Computed values

formula  symmetry  case  method  result
Nb<sub>3</sub>Sc<sub>2</sub>Si<sub>3</sub>  Cmcm  spin-orbit: if heavy  DFT-r2SCAN  phonon-limited resistivity at 300 K along the best direction in r2SCAN, with any correction for spin-orbit coupling 53.70 μΩ cm; ratio of the highest to the lowest resistivity by direction in r2SCAN, with any correction for spin-orbit coupling 3.43; phonon-limited resistivity at 77 K by Ziman's formula in r2SCAN, with any correction for spin-orbit coupling 9.64 μΩ cm; rise of the phonon-limited resistivity with temperature at 300 K in r2SCAN, with any correction for spin-orbit coupling 0.380 % per K; Drude lifetime of the electrons at 300 K 12.0 fs; plasma energy in r2SCAN 2.32 eV
YCoAl2  Cmcm  -  DFT-r2SCAN  phonon-limited resistivity at 300 K along the best direction in r2SCAN, with any correction for spin-orbit coupling 25.87 μΩ cm
MnP-type molybdenum monoarsenide  -  -  DFT-r2SCAN  phonon-limited resistivity at 300 K along the best direction in r2SCAN, with any correction for spin-orbit coupling 46.22 μΩ cm
TiZrC  Imma  spin-orbit: if heavy  DFT-r2SCAN  phonon-limited resistivity at 300 K along the best direction in r2SCAN, with any correction for spin-orbit coupling 35.33 μΩ cm; ratio of the highest to the lowest resistivity by direction in r2SCAN, with any correction for spin-orbit coupling 1.97; phonon-limited resistivity at 77 K by Ziman's formula in r2SCAN, with any correction for spin-orbit coupling 4.51 μΩ cm; rise of the phonon-limited resistivity with temperature at 300 K 0.427 % per K; Drude lifetime of the electrons at 300 K in r2SCAN, with any correction for spin-orbit coupling 27.1 fs; plasma energy in r2SCAN, with any correction for spin-orbit coupling 1.97 eV
Sr5YO6  C2/m  -  DFT-r2SCAN  phonon-limited resistivity at 300 K along the best direction in r2SCAN, with any correction for spin-orbit coupling 26.34 μΩ cm
AlTi<sub>4</sub>N<sub>2</sub>  Cmcm  -  DFT-r2SCAN  phonon-limited resistivity at 300 K along the best direction in r2SCAN, with any correction for spin-orbit coupling 20.68 μΩ cm
AlNb<sub>4</sub>C<sub>3</sub>  P6<sub>3</sub>/mmc  -  DFT-r2SCAN  phonon-limited resistivity at 300 K along the best direction in r2SCAN, with any correction for spin-orbit coupling 34.32 μΩ cm
Al<sub>2</sub>Ti<sub>4</sub>CO  P-3m1  spin-orbit: if heavy  DFT-r2SCAN  phonon-limited resistivity at 300 K along the best direction in r2SCAN, with any correction for spin-orbit coupling 27.06 μΩ cm; ratio of the highest to the lowest resistivity by direction in r2SCAN, with any correction for spin-orbit coupling 5.18; phonon-limited resistivity at 77 K by Ziman's formula in r2SCAN, with any correction for spin-orbit coupling 2.95 μΩ cm; rise of the phonon-limited resistivity with temperature at 300 K in r2SCAN, with any correction for spin-orbit coupling 0.424 % per K; Drude lifetime of the electrons at 300 K in r2SCAN, with any correction for spin-orbit coupling 16.7 fs; plasma energy in r2SCAN, with any correction for spin-orbit coupling 2.81 eV
Ga<sub>3</sub>Ti<sub>3</sub>C  Fd-3m  -  DFT-r2SCAN  phonon-limited resistivity at 300 K along the best direction in r2SCAN, with any correction for spin-orbit coupling 120.62 μΩ cm
InNi<sub>2</sub>Sc  Fm-3m  -  DFT-r2SCAN  phonon-limited resistivity at 300 K along the best direction in r2SCAN, with any correction for spin-orbit coupling 14.40 μΩ cm
NiLaSi<sub>2</sub>  Cmcm  -  DFT-r2SCAN  phonon-limited resistivity at 300 K along the best direction in r2SCAN, with any correction for spin-orbit coupling 17.66 μΩ cm
Zn<sub>2</sub>Ag<sub>10</sub>La  C2/m  spin-orbit: if heavy  DFT-r2SCAN  phonon-limited resistivity at 300 K along the best direction in r2SCAN, with any correction for spin-orbit coupling 17.15 μΩ cm; ratio of the highest to the lowest resistivity by direction in r2SCAN, with any correction for spin-orbit coupling 1.63; phonon-limited resistivity at 77 K by Ziman's formula in r2SCAN, with any correction for spin-orbit coupling 4.26 μΩ cm; rise of the phonon-limited resistivity with temperature at 300 K in r2SCAN, with any correction for spin-orbit coupling 0.343 % per K; Drude lifetime of the electrons at 300 K 10.7 fs; plasma energy in r2SCAN 4.78 eV
Al<sub>8</sub>Si  I4/mmm  -  DFT-r2SCAN  phonon-limited resistivity at 300 K along the best direction in r2SCAN, with any correction for spin-orbit coupling 4.33 μΩ cm
NiCoScSi<sub>3</sub>  I4/mmm  spin-orbit: if heavy  DFT-r2SCAN  phonon-limited resistivity at 300 K along the best direction in r2SCAN, with any correction for spin-orbit coupling 31.57 μΩ cm; ratio of the highest to the lowest resistivity by direction in r2SCAN, with any correction for spin-orbit coupling 2.03; phonon-limited resistivity at 77 K by Ziman's formula in r2SCAN, with any correction for spin-orbit coupling 4.38 μΩ cm; rise of the phonon-limited resistivity with temperature at 300 K in r2SCAN, with any correction for spin-orbit coupling 0.386 % per K; Drude lifetime of the electrons at 300 K in r2SCAN, with any correction for spin-orbit coupling 9.5 fs; plasma energy in r2SCAN, with any correction for spin-orbit coupling 3.68 eV
Al<sub>3</sub>Ga<sub>2</sub>Ba<sub>3</sub>  P6<sub>3</sub>/mmc  -  DFT-r2SCAN  phonon-limited resistivity at 300 K along the best direction in r2SCAN, with any correction for spin-orbit coupling 84.28 μΩ cm
Al<sub>2</sub>NaGe<sub>2</sub>  P6<sub>3</sub>/mmc  -  DFT-r2SCAN  phonon-limited resistivity at 300 K along the best direction in r2SCAN, with any correction for spin-orbit coupling 27.29 μΩ cm
Pd5ZnP  P4/mmm  -  DFT-r2SCAN  phonon-limited resistivity at 300 K along the best direction in r2SCAN, with any correction for spin-orbit coupling 10.74 μΩ cm
NbTi<sub>3</sub>N<sub>4</sub>  Pm-3m  -  DFT-r2SCAN  phonon-limited resistivity at 300 K along the best direction in r2SCAN, with any correction for spin-orbit coupling 25.77 μΩ cm
ZrSc<sub>2</sub>N<sub>2</sub>  Immm  -  DFT-r2SCAN  phonon-limited resistivity at 300 K along the best direction in r2SCAN, with any correction for spin-orbit coupling 19.58 μΩ cm
Pd<sub>4</sub>Zr<sub>3</sub>Si<sub>4</sub>  Immm  -  DFT-r2SCAN  phonon-limited resistivity at 300 K along the best direction in r2SCAN, with any correction for spin-orbit coupling 34.75 μΩ cm
Mo<sub>2</sub>NbC<sub>2</sub>  R-3m  -  DFT-r2SCAN  phonon-limited resistivity at 300 K along the best direction in r2SCAN, with any correction for spin-orbit coupling 22.62 μΩ cm
Al<sub>2</sub>Ti<sub>3</sub>O  P4<sub>1</sub>32  -  DFT-r2SCAN  phonon-limited resistivity at 300 K along the best direction in r2SCAN, with any correction for spin-orbit coupling 105.61 μΩ cm
Zr2TiC2  C2/m  -  DFT-r2SCAN  phonon-limited resistivity at 300 K along the best direction in r2SCAN, with any correction for spin-orbit coupling 19.62 μΩ cm
Ti<sub>3</sub>C  Immm  -  DFT-r2SCAN  phonon-limited resistivity at 300 K along the best direction in r2SCAN, with any correction for spin-orbit coupling 40.25 μΩ cm